Simulation summary

Ca11Al14O32 (C2); G₀W₀@r2SCAN, before the exciton; one-shot GW bandgap before subtracting the exciton binding energy: 6.14 eV